DFT results

At the r²SCAN level, Cr at the Σ13 (431)[-111] symmetric tilt grain boundary in bcc Mo (solute swapped for a Mo atom 2.3 Å from the plane of the boundary, one per 1.01 nm² of boundary area) (remark: this method missed its lab check) shows a solute segregation energy, referenced to a substitutional site in bulk Mo (negative values favour segregation) of -0.12 eV.